Compound	Case	Theory	Remark	Result
O vacancy near the interface of amorphous HfO$_2$ on single-layer WS$_2$	1.1 Å into the amorphous HfO2 from interface 1, total charge 0, reaction: the O vacancy + H2 → 2 H on its cations	r²SCAN+rVV10	one path at one site in one model; only H's modes are counted, with one too many at the saddle; not checked against measurements	ΔZPE of the forward barrier for H -0.065 eV; ZPE correction to the forward barrier (D) -0.046 eV; zero-point energy correction to the reverse barrier for hydrogen -0.019 eV; zero-point shift of the backward barrier, ²H -0.013 eV; ΔZPE of reaction for H -0.046 eV; ZPE(final state) − ZPE(initial state), D isotope -0.032 eV
SiCl3CH3 adsorbed on Si-terminated MnP-type RhSi(011) (axes b < a < c)	-	r²SCAN+rVV10//rev-vdW-DF2	the same calculation in rev-vdW-DF2 missed its lab check	surface binding energy of the adsorbate, E$_b$ (negative if bound) -0.54 eV; ΔE$_{form}$ (ref. CH$_4$(g), SiH$_4$(g), HCl(g), H$_2$(g)) -3.03 eV
gaseous MoCl5(py)	py: pyridine	PBE0-D3(BJ)	-	total dipole moment 7.14 D; HOMO level -7.21 eV; calculated HOMO-LUMO energy gap 2.50 eV; vibrational zero-point energy 258.7 kJ/mol; entropy at 298 K and standard pressure 512 J/(mol K); harmonic frequency of the strongest IR band 391 cm⁻¹
In-Ga-Zn oxide (amorphous, 3:1:1 metal atomic ratio)	O atom (bonded to 3 In and 1 Ga; 3.27 Å from the defect) at interstitial H (charge -1; as H on metal; nearest metals In at 1.9 Å, In at 1.9 Å, Ga at 2.7 Å, Zn at 3.0 Å and Zn at 3.0 Å)	DFT (r2SCAN)	not checked against measurements; a learned potential made the glass; usually not the lowest form at this charge; includes a lasting rearrangement of the glass; without the cell's charged background, about 0.2 eV higher per unit of positive charge; with the core hole its sign may differ	O 1s XPS binding energy shift (initial-state approximation) referenced to the mean of all O sites in the defect-free film 0.31 eV; initial-state ΔBE(O 1s) vs. the same atom without the defect -0.03 eV
the reaction MoOF4* → MoOF3* + F* on Mo(110)	-	RPBE//rev-vdW-DF2	this method puts whole depositions too far uphill	energy change of the surface reaction, each species adsorbed on its own -0.79 eV
SiMe2(NMe2)2 adsorbed on bare RuAl(110)	adsorbed without dissociation, 1.00/nm²	rev-vdW-DF2	the same calculation in r2SCAN+rVV10 missed its lab check	adsorption energy, negative when adsorption is favourable -1.37 eV
amorphous SiBCN containing 8 atomic percent hydrogen (modeled as Si$_{28}$B$_{24}$N$_{54}$C$_8$H$_{10}$)	one CO molecule, most favorable site in one cell, center to nearest glass atom 3.14 Å before insertion, shortest contact after insertion 2.79 Å for O–H, no thermal motion	r²SCAN+rVV10	the glass is a bond-switching model; for the intact gas, which may also react with the glass	highest harmonic vibrational wavenumber of the guest in the rigid glass 2150 cm⁻¹; 2nd highest harmonic frequency of the guest (host atoms fixed) 150 cm⁻¹; 3rd highest harmonic eigenfrequency of the guest with the glass immobilised 130 cm⁻¹; 4th highest harmonic frequency from the guest-only partial Hessian 90 cm⁻¹; 5th highest harmonic frequency from the guest-only partial Hessian 50 cm⁻¹; 6th highest harmonic frequency from the guest-only partial Hessian 30 cm⁻¹
alpha-quartz silica	substitutional Re on the Si site (ReSi), most stable configuration of each charge state	DFT (r2SCAN)	not checked against measurements	ε(+/0) − E$_v$ 3.08 eV; shift per unit pressure of the (+1/0) defect level measured from the valence band edge, E$_T$ − E$_V$ 46 meV/GPa; d(E$_C$ − E$_T$)/dp, +1/0 level 47 meV/GPa
monoclinic (P21/c) ZrO2 with Cd on 9.38% of the cation sites and compensating vacancies on 4.69% of the O sites	stress-free, one quasi-random Zr29Cd3O61 cell	hybrid DFT (HSE06)	not checked against measurements	average ion-clamped dielectric constant ε$_∞$ 4.41
In-Ga-Zn oxide (amorphous, 4:2:3 metal atomic ratio)	O atom (bonded to 4 In at 2.14 to 2.28 Å), quenched structure 4, no defects	LAK on r²SCAN geometries	such values missed their lab check; a learned potential made the glass	NQCC C_Q for ¹⁷O 2.07 MHz
Si$_2$H$_6$ adsorbed on CsCl-type RuSi(110) with Ru/Si termination	-	RPBE//rev-vdW-DF2	the same calculation in rev-vdW-DF2 missed its lab check; an adsorbate has partly split	surface binding energy of the adsorbate, E$_b$ (negative if bound) -1.77 eV; ΔE$_{form}$ (ref. SiH$_4$(g) and H$_2$(g)) -1.65 eV
Ir(C2H4)2Cp adsorbed on Ir(111)	-	optB88-vdW//rev-vdW-DF2	the same calculation in rev-vdW-DF2 missed its lab check	formation energy (against Ir(C2H4)2Cp(g)) -1.12 eV; ΔE$_f$ (vs. Ir(s), CH$_4$(g), H$_2$(g)) 9.63 eV
Ge(100)-(2×1):Cl with one Cl on each dimer atom	etch step (*Ge)2GeCl2 → the surface without it + GeCl2(g) (GeCl2 leaving; once the site has reacted with 1 Cl2), 1.28 nm² slab cell	transition-state theory on rev-vdW-DF2//r²SCAN+rVV10	r2SCAN+rVV10 missed its lab check on barriers; a lower path may exist; includes the strain of a crowded layer; the products lie above the transition state	log10 of the rate constant for crossing the barrier (in s⁻¹) at 25 °C 8.0; log10 of the rate constant for crossing the barrier (in s⁻¹) at 250 °C 10.5; log10 of the rate constant for crossing the barrier (in s⁻¹) at 600 °C 11.8
bromellite (beryllium oxide)	H–H complex ($\mathrm{H_{i}}$–$\mathrm{H_{i}}$), charge 0, atom: Be with 1 H at 1.61 Å and 4 O at 1.62 to 1.72 Å, 1.6 Å from the defect	r²SCAN ΔSCF	such values missed their lab check, which had only other elements	E$_B$(Be 1s) − E$_B$(Be 1s, perfect crystal) 0.47 eV; initial-state contribution to the Be 1s core-level shift relative to the perfect crystal 0.62 eV; ΔE$_B$(Be 1s) due to final-state effects (vs. the pristine host) -0.15 eV
gas-phase dissociative ionization e⁻ + MeN=CH2 → CH3NCH⁺ + H + 2 e⁻	parent molecule: N-methylmethanimine	PBE0-D3(BJ)//ωB97X-D3(BJ)	-	thermochemical threshold at 0 K 10.38 eV
amorphous Al2O3 with 7.2 OH per nm²	bis(ethylbenzene)molybdenum adsorbed on a full inhibitor layer of acetic acid (bound by AcOH + OH* → C2H3O2* + H2O; 5.4 per nm²), less one molecule per cell,, 1.11 nm² cell, gas at 10 Pa	transition-state theory on HSE06-D3(BJ)//r²SCAN+rVV10	not checked against measurements; one patch of a glass that a learned potential made; the reference layer relaxed to a lower form; the slab has a lower form; with estimated vibrations	lg θ$_{eq}$ for molecular adsorption at 250 °C, with no reactions considered -8.5